Computed values

r²SCAN+rVV10 gives the band of the bend of OH bonded to Ta (mixed with the torsion of OH bonded to Ta; Ta-O stretch of OH bonded to Ta; the highest in wavenumber of 3 such; one mode per cell) at the reacting site before the step Ta-O-H* + HfCl4 → Ta-O-HfCl3* + HCl (earlier: TaCl5 binds at O-H and loses Cl as HCl, then H2O replaces the grafted group's Cl with OH, releasing HCl (four times)) on (101) surface of α-cristobalite SiO₂ with 4.9 Q³ silanols/nm² (cell area 1.6 nm²) a participation of the named motion in the band of 38 %.